1. silver copper indium telluride AgCuInTe3 (No. 8): DFT-PBEsol formation energy -0.1 eV/atom
2. intermetallic NbAg2 (No. 191): RPA@r²SCAN formation energy 0.2 eV/atom
3. ordered Hf0.75Zr0.25Fe (No. 139), I4/mmm-type order, 50% pairs of dissimilar atoms: SevenNet-0 (machine-learned potential) formation energy -0.3 eV/atom
4. NiRu4Al5 (P3m1): mBEEF (remark: doubtful: it includes the strain energy of another functional's geometry) formation energy -0.3 eV/atom